We ran HISS on N_O + H near the interface of amorphous SiO2 on amorphous InGaZnO4 (within non-crystalline InGaZnO4, 3.0 Å from interface no. 1) (remark: one site in one model; a metastable level in HSE06; the passivant doesn't stay bonded at the defect; the same calculation in HSE06 missed its lab check) and found that its +1/0 trap level above the valence band edge of amorphous InGaZnO4 is 1.91 eV.